{"compound": "GaAl2Se3Br2", "space_group": "P-3m1", "method": "r²SCAN+D4", "calculated E_g (direct) [eV]": 0.92}